Computed values

Crystal  Symmetry  Theory  Pressure coefficient dν/dP of the highest optical mode at Γ [cm⁻¹ per GPa]  Gruneisen parameter of the highest-frequency Gamma-point phonon  Pressure slope dν/dP of the highest-wavenumber Raman band [cm⁻¹ per GPa]  Minimum Grüneisen parameter of zone-center modes above 50 cm⁻¹  B (hydrostatic compression) [GPa]  Highest Γ-point phonon frequency without LO–TO splitting [1/cm]
AlRhO3  P63/mmc  r2SCAN meta-GGA  5.59  1.84  4.33  0.59  244  741